Simulation summary

When a (012) slab of Ho1 Pd1 Sc1 (Pnma) is calculated with r2SCAN, the specific surface energy is 1.37 J m⁻².
We ran r2SCAN on a (10-14) slab of N3 W1 Y1 (R3c) and found that its specific surface energy is 1.54 J m⁻².
We ran r2SCAN on a (311) slab of Ga1 Mg2 Ni1 (F-43m) (non-spin-polarized) (remark: perhaps lowered by a distortion) and found that its specific surface energy is 0.71 J m⁻².
We ran r2SCAN on the (111) surface of Hf2IrAl3 (Ama2) and found that its specific surface energy is 2.12 J m⁻².
When a (101) slab of C2H6B2F2 (P-1) is calculated with r2SCAN+D4, the specific surface energy is 0.10 J m⁻².
We ran r2SCAN on a (21-30) slab of ordered Ga0.25Al0.75As (P6_3mc) and found that its specific surface energy is 0.73 J m⁻².
We ran r2SCAN+U on the (02-21) surface of LaBiFe2O6 (R3) and found that its specific surface energy is 1.12 J m⁻².
When a (01-12) slab of rhombohedral BaCeO3 (R-3c) is calculated with r2SCAN, the specific surface energy is 0.81 J m⁻².